| formula | symmetry | method | mean atomic volume [A^3/atom] |
|---|---|---|---|
| CsI$_{2}$O$_{5}$F | Cm | r2SCAN+rVV10 | 20.7 |
| SrCuTeF | P4/nmm | r2SCAN meta-GGA | 20.7 |
| SrPt$_{3}$B$_{2}$ (strontium platinum boride) | P6/mmm | r2SCAN meta-GGA | 14.5 |
| CsCl-type ScAl | - | r2SCAN+rVV10 | 19.0 |
| ordered Hf$_{0.5}$Zr$_{0.5}$ | P-6m2 | r2SCAN meta-GGA | 22.5 |
| CsPdBr$_{3}$ (cesium palladium bromide) | C2/m | r2SCAN+rVV10 | 37.0 |
| Re2CuAl2 | I4/mmm | r2SCAN+rVV10 | 13.7 |
| Ba$_{5}$Zr$_{5}$Ge$_{2}$S$_{19}$ | P2$_{1}$ | r2SCAN+rVV10 | 24.3 |